[r²SCAN] rhombohedral Ba2Mg17 (No. 166), Sr(Ba) center, 1 out of 4: substitution energy E_sub = 0.18 eV
[r²SCAN] orthorhombic SrCaGaSi (No. 38), Sc(Ca) center, 1 out of 7: substitution energy E_sub = 0.23 eV
[PBEsol] wurtzite-stannite Ag2HgSnSe4, Bi(Ag) center, 1 out of 8 (remark: doubtful): substitution energy E_sub = 0.65 eV
[PBEsol] hexagonal ZrWN2 (No. 187), H(N) center (next to 2 W and 3 Zr), 1 out of 16: substitution energy E_sub = 1.30 eV
[HSE06] trigonal Hf2TiC3 (No. 164), P(C) center (site 3 of 4), 1 out of 24: substitution energy E_sub = 0.77 eV
[HSE06] Cs2Ag2HfSe4 (C222), Ti substituting for Hf, 1 in 4 (remark: doubtful: it includes the strain energy of another functional's geometry): substitution energy E_sub = 0.47 eV
[r2SCAN+D3(BJ)-ATM+SOC] trigonal Ba2SrS3 (No. 164), Y(Ba) center, 1 out of 18 (remark: doubtful: it includes the strain energy of another functional's geometry): substitution energy E_sub = 0.62 eV
[LDA] hexagonal YAl3C3 (No. 194), In(Al) center (3-fold site), 1 out of 18 (remark: doubtful: it includes the strain energy of another functional's geometry): substitution energy E_sub = 2.59 eV
[rVV10] TaWSSe3 (P3m1), Bi substituting for W (next to 6 Se), 1 in 6: substitution energy E_sub = 3.65 eV
[PET-MAD-S 1.6 (machine-learned potential)] rhombohedral Sc4Ru2GaSn (No. 166), Al(Ga) center, 1 out of 4: substitution energy E_sub = 0.32 eV
[PBEsol] In7P5As2 (I-4m2), Mg substituting for In (site 2 of 4), 1 in 14 (remark: doubtful): substitution energy E_sub = 0.15 eV
[HSE06] MgYAu2 (P63/mmc), In substituting for Mg, 1 in 8: substitution energy E_sub = 0.08 eV
[HSE06] orthorhombic Pt5Al3 (No. 55), Ni(Al) center (next to 2 Al and 10 Pt), 1 out of 12: substitution energy E_sub = 2.24 eV
[r²SCAN] monoclinic PtPd2Au (No. 12), Li(Au) center, 1 out of 9: substitution energy E_sub = -1.35 eV
[PET-OMat-S (machine-learned potential)] hexagonal MnCuGa (No. 194), Fe(Cu) center, 1 out of 12: substitution energy E_sub = 0.15 eV
[HSE06] tetragonal Ag2CuPS4 (No. 82), Ge(P) center, 1 out of 4 (remark: doubtful: it includes the strain energy of another functional's geometry): substitution energy E_sub = 0.69 eV
[r²SCAN] MgNi4O8 (R-3m), Cl substituting for O (3-fold site), 1 in 16 (remark: not the ground state): substitution energy E_sub = 0.91 eV
[r2SCAN+D3(BJ)-ATM+SOC] cubic perovskite BaNbO3 (Pm-3m), Cs substituting for Ba, 1 in 8 (remark: doubtful: it includes the strain energy of another functional's geometry): substitution energy E_sub = 2.02 eV
[vdW-DF-cx] Y2FePt3Ge4 (P-4m2), Pd substituting for Pt (4-fold site), 1 in 12 (remark: doubtful: it includes the strain energy of another functional's geometry): substitution energy E_sub = 0.31 eV
[HSE06] trigonal HfZrAsP (No. 164), Y(Hf) center, 1 out of 8: substitution energy E_sub = -0.45 eV
[HSE06] La2Ni4AlP3 (P-4m2), Ga substituting for Al, 1 in 4: substitution energy E_sub = 0.12 eV
[rVV10] Sn3Ge3Se2Te4 (P1), Sb substituting for Ge (site 3 of 3), 1 in 6 (remark: doubtful): substitution energy E_sub = 0.63 eV
[PET-MAD-S 1.6 (machine-learned potential)] tetragonal TiMo7 (No. 123), vanadium replacing Mo (site 2 of 4), 1 out of 28: substitution energy E_sub = -0.12 eV
[optB88-vdW] monoclinic Sr3Al2Ge4 (No. 12), Tl(Al) center, 1 out of 6 (remark: doubtful: it includes the strain energy of another functional's geometry): substitution energy E_sub = 1.07 eV